free pair of neutral beryllium and copper atoms, lowest state found, impact parameter b = 0, vs. Ecm by scalar-relativistic CCSD(T) (remark: not checked against measurements) -> closest-approach distance at 1 eV 1.504 Å, closest-approach distance at 3 eV 1.367 Å, closest-approach distance at 10 eV 1.134 Å, closest-approach distance at 30 eV 0.896 Å, closest-approach distance at 100 eV 0.666 Å, closest-approach distance at 300 eV 0.474 Å
free pair of neutral potassium and tungsten atoms, lowest state found, impact parameter b = 0, vs. Ecm by scalar-relativistic Hartree-Fock (remark: not checked against measurements; lacks spin-orbit coupling, which matters here) -> closest-approach distance at 1 eV 2.605 Å, closest-approach distance at 3 eV 2.196 Å, closest-approach distance at 10 eV 1.757 Å, closest-approach distance at 30 eV 1.430 Å, closest-approach distance at 100 eV 1.103 Å
free pair of neutral rhodium and hafnium atoms, lowest state found, impact parameter b = 0, vs. Ecm by scalar-relativistic ωB97M-V (remark: not checked against measurements) -> closest-approach distance at 300 eV 0.936 Å, closest-approach distance at 1000 eV 0.713 Å, closest-approach distance at 3000 eV 0.526 Å
free pair of neutral germanium and rhodium atoms, lowest state found, impact parameter b = 0, vs. Ecm by scalar-relativistic Hartree-Fock (remark: not checked against measurements) -> closest-approach distance at 1 eV 1.973 Å, closest-approach distance at 3 eV 1.810 Å, closest-approach distance at 10 eV 1.584 Å, closest-approach distance at 30 eV 1.359 Å, closest-approach distance at 100 eV 1.106 Å, closest-approach distance at 300 eV 0.862 Å
an isolated pair of neutral Ni and Ga atoms, lowest electronic state found, head-on collision, by centre-of-mass energy by scalar-relativistic LDA (remark: not checked against measurements) -> closest-approach distance at 1000 eV 0.545 Å, closest-approach distance at 3000 eV 0.3858 Å
isolated neutral K–K atom pair, lowest state found, impact parameter b = 0, vs. Ecm by scalar-relativistic CCSD(T) (remark: not checked against measurements) -> closest-approach distance at 1000 eV 0.4689 Å, closest-approach distance at 3000 eV 0.3039 Å
an isolated pair of neutral V and Bi atoms, lowest electronic state found, head-on collision, by centre-of-mass energy by scalar-relativistic Hartree-Fock (remark: not checked against measurements) -> closest-approach distance at 1000 eV 0.658 Å, closest-approach distance at 3000 eV 0.4712 Å
free pair of neutral sulfur and technetium atoms, lowest state found, impact parameter b = 0, vs. Ecm by scalar-relativistic PBE0 (remark: not checked against measurements) -> closest-approach distance at 1 eV 1.635 Å, closest-approach distance at 3 eV 1.576 Å, closest-approach distance at 10 eV 1.441 Å, closest-approach distance at 30 eV 1.255 Å, closest-approach distance at 100 eV 1.010 Å, closest-approach distance at 300 eV 0.783 Å
free pair of neutral scandium and iridium atoms, lowest state found, impact parameter b = 0, vs. Ecm by scalar-relativistic CCSD(T) (remark: not checked against measurements; lacks spin-orbit coupling, which matters here) -> closest-approach distance at 1 eV 1.586 Å, closest-approach distance at 3 eV 1.541 Å, closest-approach distance at 10 eV 1.436 Å, closest-approach distance at 30 eV 1.279 Å, closest-approach distance at 100 eV 1.059 Å
free pair of neutral boron and titanium atoms, lowest state found, impact parameter b = 0, vs. Ecm by scalar-relativistic MP2 (remark: not checked against measurements; less sure, as one determinant describes the pair poorly) -> closest-approach distance at 30 eV 0.913 Å
free pair of neutral indium and lutetium atoms, lowest state found, impact parameter b = 0, vs. Ecm by scalar-relativistic PBE0 (remark: not checked against measurements) -> closest-approach distance at 1000 eV 0.727 Å, closest-approach distance at 3000 eV 0.536 Å
free pair of neutral copper and tungsten atoms, lowest state found, impact parameter b = 0, vs. Ecm by scalar-relativistic ωB97M-V (remark: not checked against measurements; lacks spin-orbit coupling, which matters here) -> closest-approach distance at 1 eV 1.863 Å, closest-approach distance at 3 eV 1.753 Å, closest-approach distance at 10 eV 1.552 Å, closest-approach distance at 30 eV 1.327 Å, closest-approach distance at 100 eV 1.078 Å